Calculated properties

the strontium lutetium rhodium oxide Sr3LuRhO6 (space group R-3c) was studied in HSE06, where its theoretical E_gap equals 4.1 eV.
Within HSE06, the scandium zirconium nitride ScZrN (space group P-6m2) is found to have a theoretical E_gap of 0.0 eV.
CaP2O6 (space group P21/c) was studied in HSE06, where its theoretical E_gap equals 7.6 eV.
C7H13FeNO9 (space group P-1) was studied in r²SCAN+U+rVV10, where its theoretical E_gap equals 1.3 eV.
ScGaAl intermetallic (space group Immm) was studied in r2SCAN, where its theoretical E_gap equals 0.0 eV.
Within HSE06, the potassium sodium protactinium bromide KNaPaBr6 (space group P-31c) is found to have a theoretical E_gap of 3.4 eV.
Within r2SCAN, ScNi2Ga2 (space group I4/mmm) is found to have a theoretical E_gap of 0.0 eV.
SnGeO3 (space group R-3) was studied in HSE06, where its theoretical E_gap equals 2.8 eV.
the potassium bismuth copper chloride KBiCuCl6 (space group C2) was studied in HSE06, where its theoretical E_gap equals 2.4 eV.
Within HSE06, Pb5TeO8 (space group P2_1/c) is found to have a theoretical E_gap of 3.2 eV.
the barium manganese protactinium sulfide Ba2MnPaS5 (space group Cmc2_1) was studied in HSE06, where its theoretical E_gap equals 1.6 eV.
Rh6Pt intermetallic (space group C2/m) was studied in r2SCAN, where its theoretical E_gap equals 0.0 eV.
Within HSE06, CuMnTeS (space group R3m) is found to have a theoretical E_gap of 0.0 eV.
Within HSE06, KTlTcCl6 (space group P-31c) is found to have a theoretical E_gap of 2.8 eV.
Within GW (G0W0 from r²SCAN), BeSnAsP (space group Cc) is found to have a theoretical E_gap of 1.6 eV.
Within r2SCAN, Sr2ScNpO6 (space group P21/c) is found to have a theoretical E_gap of 1.0 eV.
Within r²SCAN+rVV10, the cesium erbium neptunium selenide Cs2Er2NpSe6 (space group C2/m) (remark: 4f levels left out) is found to have a theoretical E_gap of 1.5 eV.
Within HSE06, Sr8CaCu4Re3O24 (space group Pm-3m) is found to have a theoretical E_gap of 2.1 eV.
RbTlCO3 (space group C2/m) was studied in HSE06, where its theoretical E_gap equals 3.8 eV.
Within HSE06, the lanthanum technetium oxide La3TcO7 (space group Cmcm) is found to have a theoretical E_gap of 1.6 eV.
Pb3SnBr6Cl2 (space group C2/m) was studied in HSE06, where its theoretical E_gap equals 2.8 eV.
Within HSE06, the lithium gadolinium rhodium oxide LiGd2RhO6 (space group P2_1/c) is found to have a theoretical E_gap of 1.1 eV.
SbNSe (space group P2_1/c) was studied in HSE06, where its theoretical E_gap equals 1.8 eV.
Within HSE06, BiGeF5 (space group P1) is found to have a theoretical E_gap of 5.3 eV.
Within HSE06, C15H18N2 (space group P-1) is found to have a theoretical E_gap of 4.0 eV.
FePt2Cd intermetallic (space group P4/mmm) was studied in HSE06, where its theoretical E_gap equals 0.0 eV.
LiLa(CN2)2 (space group P21/m) was studied in HSE06, where its theoretical E_gap equals 4.3 eV.
KVP2O7 (space group P21/c) was studied in HSE06, where its theoretical E_gap equals 3.2 eV.
Within r²SCAN+rVV10, C12H20Cl2PtS2 (space group P2_1/c) is found to have a theoretical E_gap of 3.0 eV.
Li5VO4 (space group P-1) was studied in HSE06, where its theoretical E_gap equals 3.2 eV.
Ca(SCN)2·2H2O (space group Pnma) was studied in HSE06, where its theoretical E_gap equals 5.2 eV.
Within r²SCAN+U, TlBe2WF8 (space group R-3) is found to have a theoretical E_gap of 3.7 eV.